Computed values

RuNiAl2 (P4/mmm), -1% uniaxial strain along [100] by DFT-PBEsol -> lowest zone-centre optic mode frequency (negative when imaginary) 168.4 cm^-1
MgScAlO4 (R3m, #160) by DFT-PBEsol -> lowest zone-centre optic mode frequency (negative when imaginary) 140.6 cm^-1
HgZnSeTe (R3m, #160), uniaxial strain ∥ [0001]: -1% by Stillinger-Weber (force field) -> lowest zone-centre optic mode frequency (negative when imaginary) 56.56 cm^-1
MgHg2STe2 (P3m1, #156) by DFT-PBEsol -> lowest zone-centre optic mode frequency (negative when imaginary) 18.03 cm^-1
Hg2SeTe (P3m1) by DFT-PBE -> lowest zone-centre optic mode frequency (negative when imaginary) 16.95 cm^-1
Al4PAs2Sb (R3m, #160), uniaxial strain ∥ [0001]: +0.5% by DFT-r2SCAN -> lowest zone-centre optic mode frequency (negative when imaginary) 53.94 cm^-1
SnSi2Ge3 (Imm2), +1.2% biaxial strain in the (001) plane by MACE-MPA-0 (machine-learned potential) -> lowest zone-centre optic mode frequency (negative when imaginary) 75.56 cm^-1
wurtzite aluminum nitride (P63mc, #186), uniaxial strain ∥ [0001]: -1.6% by DFT-r2SCAN -> lowest zone-centre optic mode frequency (negative when imaginary) 255.0 cm^-1
tausonite (STO), +4.5% biaxial strain in (001), no Poisson relaxation by DFT (LDA) -> lowest zone-centre optic mode frequency (negative when imaginary) -256.4 cm^-1
ScIn3N4 (Pm-3m, #221), uniaxial strain ∥ [111]: +2.4% by DFT (LDA) -> lowest zone-centre optic mode frequency (negative when imaginary) 115.6 cm^-1
GeSiN2O (P21, #4), under biaxial strain of +0.75% in the (010) plane by DFT-PBEsol -> lowest zone-centre optic mode frequency (negative when imaginary) 156.4 cm^-1, relative permittivity εr (electronic contribution, averaged over directions) 3.704, isotropically averaged refractive index n(λ → ∞) 1.925
LaYRu6Si4 (Pmmm, #47) by PET-OMat-S (machine-learned potential) -> lowest zone-centre optic mode frequency (negative when imaginary) 25.90 cm^-1